Within r²SCAN+U, trigonal Nb₂O₉Ra₃V (P3̄m1, no. 164) is found to have a largest spin moment within a sphere of 2.12 μB. Within r2SCAN meta-GGA, orthorhombic Ga₂Mg₄Y (Cmmm, no. 65) is found to have an electrons outside the atoms per formula unit of 0.36. Within r2SCAN meta-GGA, MoCrAl2B2 (Amm2) is found to have an electrons per atom (filled shells, B 2p) of 2.5 and a band centre from the Fermi level (filled shells, B 2p) of -5.70 eV. orthorhombic BaCu₃In₃ (Pmmn, no. 59) was studied in r2SCAN meta-GGA, where its mean Bader basin volume (Ba) equals 25.6 Å³, its mean Bader basin volume (Cu) equals 17.8 Å³ and its mean Bader basin volume (In) equals 23.2 Å³. cubic Ba₂O₆PbU (Fm3̄m, no. 225) was studied in r2SCAN meta-GGA, where its mean Bader charge (Ba) equals 1.64 e, its mean Bader charge (Pb) equals 1.41 e, its mean Bader charge (U) equals 2.90 e and its mean Bader charge (O) equals -1.26 e. monoclinic AsCuO₆Rh (Cc, no. 9) was studied in r²SCAN+U, where its energy of formation equals -0.99 eV per atom. monoclinic GdH₂O₄Y (Pm, no. 6) was studied in HSE06 hybrid DFT, where its calculated band gap equals 5.63 eV. Within r2SCAN meta-GGA, tetragonal CuNbZr (P4/nmm, no. 129) is found to have a quadrupole coupling size (Nb) of 43.7 MHz, a highest NQR line (Nb) of 7.29 MHz, a field gradient Vzz (Cu) of 0.42 ×10²¹ V/m², a field gradient's asymmetry (Cu) of 0.00, a quadrupole coupling size (Cu) of 2.25 MHz and a highest NQR line (Cu) of 1.13 MHz. Within r2SCAN meta-GGA, hexagonal ScY₂Zn₆ (P6/mmm, no. 191) is found to have an energy of formation of -0.41 eV per atom. tetragonal Au₅MgY₄ (P4/mmm, no. 123) was studied in r2SCAN meta-GGA, where its mean Bader charge (Y) equals 1.74 e, its mean Bader charge (Mg) equals 1.56 e and its mean Bader charge (Au) equals -1.71 e. cubic O₂Si (Fd3̄m, no. 227) was studied in r2SCAN meta-GGA, where its hydrostatic bulk modulus equals 158 GPa. Experimentally, O2Si (amorphous, fused quartz) has a bulk modulus of 36.5 GPa (approximate). Within r2SCAN meta-GGA, tetragonal AgORb (I4/mmm, no. 139) is found to have a nearest neighbours (Ag–O) of 2.05 Å and a nearest neighbours (Rb–O) of 2.82 Å.